{"compound": "RbLiCu₂Br₄", "space_group": "I222, #23", "method": "PET-OMAD-S (machine-learned potential)", "bulk modulus K [GPa]": 11}
{"compound": "ScGaIn₂S₆", "space_group": "Pm, #6", "method": "PBEsol", "bulk modulus K [GPa]": 34}